Sc$_3$AuIn$_2$ (No. 123), Zn on the In site, 1 in 8; r²SCAN; substitution energy E$_{sub}$ 0.3 eV
HfCo$_2$NiSi$_5$ (No. 156), Ga on the Si site (site 5 of 5), 1 in 20; HSE; substitution energy E$_{sub}$ 0.3 eV
ordered Hf$_{0.5}$Ti$_{1.5}$Al (No. 164), Ta on the Hf site, 1 in 6; MACE-MPA-0 (machine-learned potential); substitution energy E$_{sub}$ 0.2 eV
CuAu-type CuInS$_2$, W on the In site, 1 in 8; r2SCAN+D3(BJ)-ATM (remark: doubtful: it includes the strain energy of another functional's geometry); substitution energy E$_{sub}$ 2.5 eV
Nb$_3$Au$_2$ (No. 139), Pt on the Nb site (next to 2 Au and 12 Nb), 1 in 15; GGA-PBEsol; substitution energy E$_{sub}$ 0.0 eV
Ti$_5$Ge$_2$Si (No. 69), As on the Si site, 1 in 4; MACE-MPA-0 (machine-learned potential); substitution energy E$_{sub}$ -0.4 eV
ScCoAl$_5$ (No. 123), Mn on the Co site, 1 in 4; optB88-vdW (remark: doubtful: it includes the strain energy of another functional's geometry); substitution energy E$_{sub}$ 1.1 eV
AgHg$_2$TlS$_4$ (No. 121), Cd on the Hg site, 1 in 8; MS0 (remark: doubtful: it includes the strain energy of another functional's geometry); substitution energy E$_{sub}$ -1.0 eV
stannite Cu2ZnGeS4 (I-42m), Si substituting for Ge, 1 in 5; r2SCAN+rVV10; substitution energy E$_{sub}$ -0.9 eV
Ba$_2$Ag$_4$InSn$_3$ (No. 21), Ge on the Sn site (5-fold site), 1 in 9; HSE; substitution energy E$_{sub}$ 0.3 eV
SrNiGe3 (I4mm), Fe substituting for Ni, 1 in 5; HSE; substitution energy E$_{sub}$ 2.3 eV
Mg$_2$La$_3$Al$_7$ (No. 166), Zn on the Al site (7-fold site), 1 in 28; GGA-PBEsol; substitution energy E$_{sub}$ 0.0 eV
YScAgCu (P4mm), Pd substituting for Cu, 1 in 8; r²SCAN; substitution energy E$_{sub}$ -1.3 eV
Y7RuI12 (R-3), Lu substituting for Y (6-fold site), 1 in 14; GGA-PBEsol; substitution energy E$_{sub}$ 0.4 eV
TiNb$_5$ (No. 12), W on the Ti site, 1 in 4; GGA-PBEsol; substitution energy E$_{sub}$ -0.2 eV
RbCaH$_2$F (No. 123), Mg on the Ca site, 1 in 6; r²SCAN; substitution energy E$_{sub}$ 1.0 eV
chalcopyrite MgSiAs$_2$ (No. 122), Te on the Si site, 1 in 8; HSE (remark: doubtful: it includes the strain energy of another functional's geometry); substitution energy E$_{sub}$ 2.6 eV
KYRuH$_6$ (No. 216), Ba on the K site, 1 in 8; PET-OMat-S (machine-learned potential); substitution energy E$_{sub}$ -0.7 eV
Ca$_4$Cu (No. 9), Ag on the Cu site, 1 in 6; PET-OMat-S (machine-learned potential); substitution energy E$_{sub}$ -0.6 eV
CaZr$_3$N$_4$ (No. 194), Ti on the Zr site (site 2 of 2), 1 in 18; OFR2 (remark: doubtful: it includes the strain energy of another functional's geometry); substitution energy E$_{sub}$ 0.5 eV
1T-TiS$_2$ (No. 164), Au on the Ti site, 1 in 9; rev-vdW-DF2 (remark: doubtful: it includes the strain energy of another functional's geometry); substitution energy E$_{sub}$ 5.5 eV
TiW$_2$NbSe$_8$ (No. 187), Sb on the W site, 1 in 8; r²SCAN (remark: doubtful: it includes the strain energy of another functional's geometry); substitution energy E$_{sub}$ 3.9 eV
Sc4NS (C2/m), Br substituting for S, 1 in 6; GGA-PBEsol; substitution energy E$_{sub}$ 2.3 eV
YPdGe2 (C2/m), Ni substituting for Pd, 1 in 8; GGA-PBEsol (remark: doubtful: the cells may differ in a second way, such as a distortion that only some of them made, so their differences needn't come from the stated change); substitution energy E$_{sub}$ 0.2 eV